Simulation summary

* RbAgO (I4/mmm): HSE06 calculated E_gap 2.85 eV
* TlTi₅Te₃ (Cm): PBEsol formation energy per atom -0.46 eV per atom